First-principles data

crystal & space group & system & theory & remark & result \\
\hline
cubic AlSb & - & Zr atom occupying an Al lattice site (Zr$_{\mathrm{Al}}$), charge +1, no free-carrier scattering, 1e20 defects/cm³ & PBEsol (partly with r2SCAN force constants) + T-matrix and Boltzmann transport & the same calculation in r2SCAN missed its lab check on dopants that give free carriers & mean phonon-defect scattering rate from the mass change alone (0.5 THz) 0.025 ns⁻¹; mean phonon-defect scattering rate from the mass change alone (1 THz) 0.73 ns⁻¹; mean phonon-defect scattering rate from the mass change alone (1.5 THz) 15 ns⁻¹; mean phonon-defect scattering rate from the mass change alone (2 THz) 14 ns⁻¹; mean phonon-defect scattering rate from the mass change alone (3 THz) 3.5 ns⁻¹ \\
bare Si(100) p(2×2) surface with tilted dimers & - & surface Si atom (bonded to H and 3 Si; 0.2 Å below the adsorbate-free surface's top heavy atom) beside reacted SiH2(NHtBu)2 (split into C8H21N2Si (on Si) and H (on Si)), coverage 0.42 per nm² & r2SCAN+rVV10 & other products may be lower & bond length Si-H 1.50 Å; shortest bond length Si-Si 2.36 Å; longest bond length Si-Si 2.44 Å \\
Ni ad-cluster of 5 atoms on Ir(111) & - & lowest form found, unreacted with the surface & r2SCAN+rVV10 & this method missed its lab check & binding energy per atom against isolated adatoms (positive if bound) 0.32 eV; energy to detach one atom as an isolated adatom 0.64 eV; energy per atom relative to the bulk metal 0.47 eV; binding energy per atom against free atoms (positive if bound) 4.38 eV; energy to split into adsorbed clusters of 3 and 2 atoms 0.72 eV \\
interstitial O atom in the vicinity of the a-HfO$_{2}$/a-InGaZnO$_{4}$ interface & - & 0.8 Å into the amorphous InGaZnO4 from interface 2, bonded to 1 Hf + 1 In + 1 O at charge +1, bonded to 1 Ga + 2 Hf at charge -2, Fermi level at the VBM of amorphous InGaZnO4, against O2 molecules & HSE06 & one site in one model; includes a wider rearrangement of the stack; not converged with the cell's size; not checked against measurements & formation energy (charge -2) 5.56 eV \\
BN & F$\bar{4}$3m, cubic & interstitial B (B$_{\mathrm{i}}$), net spin 1 μB at charge +2 and 0 μB at charge +1 & DD-r2SCAN & one charge is never the lowest (negative U); such values missed their lab check & relaxation energy (charge +2, from the geometry of charge +1) 1.26 eV; relaxation energy (charge +1, from the geometry of charge +2) 2.88 eV \\
α-cristobalite SiO$_{2}$(101) with a single-silanol density of 4.9 nm⁻² & - & band of the antisymmetric Si-C stretch of CH3 bonded to Si (mixed with the rock of CH3 bonded to Si; skeletal bend at Si bonded to two C, N and O; one mode per cell) at the reacting site after the step O-H* + SiMe3(NC4H8) → O-SiMe2(NC4H8)* + CH4, 1.6 nm² cell & PBEsol & not checked against measurements; the product may have lower forms & infrared intensity (per cell, field normal to the surface) 2.2 km/mol \\
the aqueous cleavage of the Si-O bond of Si(OH)3-OTi(OH)3 (a cluster model of a silicate of Ti) by OH⁻ & - & 3 further explicit waters, etchant at 1 mol/L, associative path & r2SCAN-D4/SMD//B3LYP-D4 & this method missed its lab check; includes the metal's uptake of water; the metal may hold too few waters; forms with a further bridge, which can be much lower, were left out & Gibbs energy of the first transition state relative to the separated reactants (Si-O forms and H transfer, 25 °C) -3.2 kJ/mol \\
a single Pd adatom on bare TiC(100) & - & unreacted with the surface & r2SCAN+rVV10 & this method missed its lab check & binding energy against the free atom (positive if bound) 3.53 eV \\
(100)-oriented AgCl surface & - & reaction Ag* + Cl* + CH3OH(g) → Ag vacancy + Ag(OCH3)(g) + HCl(g) at a top Ag atom (originally bonded to 4 Cl), 1.81 nm² cell & r2SCAN+rVV10 & this method missed its lab check on which materials etch; the whole slab distorted, so it may not be the real surface & overall reaction energy per atom removed 4.59 eV \\
NbSi$_{2}$ & P6$_{2}$22, hexagonal & Os atom occupying a Nb lattice site (Os$_{\mathrm{Nb}}$) & PBEsol on r2SCAN geometries & not checked against measurements & solution energy (against bulk Os and bulk Nb) 1.25 eV \\
an O vacancy with added N near the interface of orthorhombic Hf0.5Zr0.5O2(100) on amorphous Al2O3 & - & 0.0 Å into the amorphous Al2O3 from interface 1 & HSE06 & one site in one model; this method missed its lab check & isotropic N-14 hyperfine coupling of the atom with the most spin (charge state +2) 19.1 MHz \\
amorphous indium gallium zinc oxide with an atomic ratio of In:Ga:Zn = 1:3:2 & - & O atom (bonded to 1 In, 1 Ga and 1 Zn; 3.52 Å from the defect) at an O vacancy holding one H (charge +1; as H on metal; the missing O was bonded to 2 Ga and 1 Zn; nearest metals Ga at 1.8 Å, Ga at 1.9 Å, Zn at 2.2 Å, Ga at 2.9 Å and Zn at 3.4 Å) & HSE06 on r2SCAN geometries & such values missed their lab check; a learned potential made the glass & quadrupole coupling C_Q of ¹⁷O 4.94 MHz \\
gas-phase reaction TiCl$_{4}$(C5H5N) → TiCl$_{3}$(C5H5N) + Cl & - & py: pyridine & r2SCAN-D4//ωB97X-D3(BJ) & not checked against measurements & bond dissociation energy at 0 K 3.44 eV \\
bare GaN(10$\bar{1}$0) surface with no adsorbates & - & band of the antisymmetric Ga-N stretch of N bonded to three Ga and Hf (mixed with the motion of the slab's own bonds; Ga-N stretch of N bonded to three Ga and Hf; the 2nd highest in wavenumber of 3 such; 2 modes per cell) at the reacting site after the step HfCl4 → HfCl3* + Cl*, 1.0 nm² cell & r2SCAN+rVV10 & not checked against measurements; the product may have lower forms & infrared intensity (per cell, field normal to the surface) 5.8 km/mol \\
reaction Mo(CH2CHCH2)Cp(CO)2* → Mo(cyclo[CCHCHCHCH])(CH2CHCH2)(CO)2* + H* on Mo(110) precovered with 11.4 O per nm² & - & 1.75 nm² cell & harmonic transition-state theory on optB88-vdW//rev-vdW-DF2 & the same calculation in rev-vdW-DF2 missed its lab check on clean surfaces' barriers; the layer rearranges into a higher form than its reference, and a lower one may exist; the layer has a lower arrangement that the search missed; may be too fast, as any rise to the separated fragments isn't counted & log10 of the forward rate constant in s⁻¹ (200 °C) -5.6; log10 of the forward rate constant in s⁻¹ (300 °C) -2.4; log10 of the forward rate constant in s⁻¹ (400 °C) -0.1 \\
bare Cu(100) & - & ordered monolayer of the carboxylic acid C13H10O2 (R-COOH → RCOO* + ½ H2, R = biphenyl-4-yl), 3.94 molecules per nm², 2 per cell & rev-vdW-DF2 & - & mean number of bonds to the surface 3 per molecule; mean bond length from the molecule's O to the surface's Cu 2.08 Å \\
a free-standing (-111) film of 6 cation layers cut from monoclinic (P21/c) Hf0.5Zr0.5O2 & - & Hf and Zr in alternate planes, bare, doped with 1 N for O and 1 F for O per 44 Å² cell, dopants in the middle layers & LDA on r2SCAN+rVV10 geometries & not checked against measurements & solution energy (taking up HF and NH3 and giving off H2O) 1.597 eV per N; magnitude of the change on doping in the vacuum-level step 0.13 eV \\
cubic Y2O3 & Ia-3 & F on O's site next to Zr on Y's site, in its lowest form at each charge & DD-r2SCAN & not checked against measurements & transition level above valence band (+1/0) 5.58 eV; pressure coefficient of the transition level's height above the valence band (+1/0) 19 meV/GPa; pressure coefficient of the transition level's depth below the conduction band (+1/0) 10 meV/GPa \\
amorphous InGaZnO4 (cooled at 270 K/ps) & - & In atom (bonded to 5 O; to 6 O without the defect; 3.60 Å from the defect) at interstitial H (charge +1; as a hydroxyl; nearest metals Ga at 2.4 Å, Zn at 2.5 Å, Ga at 3.2 Å, Ga at 3.3 Å and In at 3.4 Å) & HSE06 on r2SCAN geometries & such values missed their lab check, which had only other elements; a learned potential made the glass; the sign means little, as η is near 1 & quadrupole coupling C_Q of ¹¹⁵In -183 MHz \\
wurtzite Al$_{0.75}$Sc$_{0.25}$N with 8.33% Zn and 8.33% Zr on the cation sublattice & - & stress-free, one quasi-random Al28Sc12Zr4Zn4N48 cell, lowest unconstrained path found for polarization reversal in 48 formula units & r2SCAN+rVV10 & - & volume per cation site (at the transition state) 23.43 Å³; c/a ratio (at the transition state) 1.459; theoretical band gap (at the transition state) 2.00 eV \\
amorphous indium gallium zinc oxide with an atomic ratio of In:Ga:Zn = 3:1:2 & - & Zn atom (bonded to 4 O; 4.00 Å from the defect) at an O vacancy holding one H (charge -1; as H on metal; the missing O was bonded to 1 In, 1 Ga and 2 Zn; nearest metals Ga at 2.0 Å, Zn at 2.1 Å, Zn at 2.1 Å, In at 2.5 Å and Ga at 3.3 Å) & r²SCAN & such values missed their lab check; a learned potential made the glass; it may ionize in a larger cell; metals trap two of the electrons, and in HSE06 such forms are almost never as stable as charge +1 & quadrupole coupling C_Q of ⁶⁷Zn 21.8 MHz; field-gradient asymmetry η 0.52 \\
a single Ti adatom on Ag(111) under 1.5% of biaxial tension & - & - & r2SCAN+rVV10 & - & distance to the nearest Ag atom (at the easiest hop's saddle) 2.66 Å; height above the clean surface's outermost atom (at the easiest hop's saddle) 2.04 Å; Bader charge (at the easiest hop's saddle) 0.83 e; magnitude of its Hirshfeld spin moment (at the easiest hop's saddle) 2.39 μB \\
gas-phase oxidative addition Ru(tmm)(CO)2 + Cl2 → Ru(tmm)Cl2(CO)2 & - & tmm: trimethylenemethane & ωB97X-D3(BJ) & - & Hirshfeld charge on the Ru in the first reactant 0.34 e; Cl-Cl distance (reacting bond in the second reactant) 1.98 Å; Cl-Cl Mayer bond order (reacting bond in the second reactant) 1.10; Hirshfeld charge on the Cl at the reaction site in the second reactant 0 e \\
OH-terminated amorphous Al$_{2}$O$_{3}$ (7.2 OH nm⁻²) & - & O atom (bonded to C and Si, and to Al of the surface) of intact adsorbed Si(OEt)4, coverage 0.45 per nm² & HSE06 ΔSCF on r2SCAN+rVV10 geometries & not checked against measurements; one small patch, and a learned potential made the glass; the surface is metastable, as it has a lower form & core-level O 1s binding-energy shift (relative to O bonded to C and Si in gaseous Si(OEt)4) 1.06 eV \\
hydroxylated monoclinic ZrO2(001), with 7.5 bridging OH per nm² & - & reaction O-Zr(NMe2)3* + H2O → O-Zr(NMe2)2(OH)* + HNMe2 (co-reactant's ligand exchange; following O-H* + Zr(NMe2)4 → O-Zr(NMe2)3* + HNMe2; the grafted Zr is bonded to two O and one OH of the surface), 1.07 nm² cell & r2SCAN+rVV10 & - & theoretical gap of the thin slab with its surface states (before the step) 2.55 eV; theoretical gap of the thin slab with its surface states (at the transition state) 3.08 eV; theoretical gap of the thin slab with its surface states (after the step, with any gaseous product gone) 3.16 eV \\
β-Si$_{3}$N$_{4}$(10$\bar{1}$0) with 4.5 NH$_{2}$ and 4.5 NH per nm², after replacing 3.0 NH$_{2}$ per nm² by F & - & 1.32 nm² cell & r2SCAN+rVV10 & - & shift of the vacuum level from the unmodified surface (against the potential deep in the slab) 0.96 eV \\
scission of surface-bound Hf(CH$_{3}$)$_{2}$ into surface-bound Hf(CH$_{3}$) and CH$_{3}$ on the Hf/N termination of HfN(100) & - & - & harmonic transition-state theory on r2SCAN+rVV10//rev-vdW-DF2 & the same calculation in rev-vdW-DF2 missed its lab check on barriers & log10 of the forward rate constant in s⁻¹ (200 °C) -1.7; log10 of the forward rate constant in s⁻¹ (300 °C) 0.8; log10 of the forward rate constant in s⁻¹ (400 °C) 2.6; log10 of the backward rate constant in s⁻¹ (300 °C, per site at unit coverages) 7.0 \\
w-AlN & - & N-Zr pair (N$_{\mathrm{i}}$–Zr$_{\mathrm{Al}}$), charge 0, atom: N with 1 N at 1.48 Å, 2 Al at 1.78 to 1.91 Å and 1 Zr at 2.08 Å, part of the defect & HSE06 ΔSCF on r2SCAN geometries & such values missed their lab check & core-level N 1s binding-energy shift (relative to the perfect crystal) 0.19 eV \\
pristine AlAs(110) & - & reaction PH2C(CH3)3(g) → PHC(CH3)3* + H* (dissociative adsorption; PHC(CH3)3 goes to the Al atom and H to the As atom) at two bonded surface atoms (bare Al and bare As), 1.36 nm² cell & transition-state theory on HSE06-D3(BJ)//r2SCAN+rVV10 & r2SCAN+rVV10 missed its lab check on barriers & log10 of the rate constant of crossing the barrier in s⁻¹ (from the adsorbed state, 400 °C) 2.2; log10 of the rate constant of crossing the barrier in s⁻¹ (from the adsorbed state, 550 °C) 4.2; log10 of the rate constant of crossing the barrier in s⁻¹ (from the adsorbed state, 700 °C) 5.6 \\
tetragonal BaTiO3 & P4mm & Cu on Ti's site & r2SCAN with HSE06 band edges & the perfect host is probably unstable at 0 K; less sure for a partly filled d or f shell; a charge may not be stable; the host's gap is unsure; this method missed its lab check & transition level above valence band (0/-1) 0.45 eV; transition level below conduction band (0/-1) 2.86 eV \\
gas-phase ligand substitution of ReCl$_{5}$ with SiH$_{3}$N(CH$_{3}$)$_{2}$, giving Re(N(CH$_{3}$)$_{2}$)Cl$_{4}$ and releasing SiH$_{3}$Cl & - & - & PBE0-D3(BJ)//ωB97X-D3(BJ) & not checked against measurements; strong spin-orbit coupling is left out & reaction enthalpy at 298 K -100.9 kJ/mol \\
elementary step Al(C$_{2}$H$_{5}$)$_{2}$(dmap)(ads) → Al(C$_{2}$H$_{5}$)$_{2}$(ads) + dmap(ads) on NiAl(100) with Al termination & - & dmap: 1-dimethylamino-2-propoxide & optB88-vdW//rev-vdW-DF2 & the same calculation in rev-vdW-DF2 missed its lab check & activation barrier from the adsorbed reactant 0.40 eV; energy of the transition state relative to the gas-phase reactant -2.02 eV \\